Simulation summary

[LAK on r2SCAN geometries] amorphous InGaZnO4, O atom (bonded to 2 In, 1 Ga and 1 Zn; 3.12 Å from the defect) at an O vacancy holding one H (charge +1; as H on metal; the missing O was bonded to 1 In, 2 Ga and 1 Zn; nearest metals Zn at 2.0 Å, Ga at 2.2 Å, In at 2.3 Å, Zn at 3.3 Å and Ga at 3.4 Å) (remark: such values missed their lab check; a learned potential made the glass; includes a lasting rearrangement of the glass): quadrupole coupling C_Q of ¹⁷O = 2.57 MHz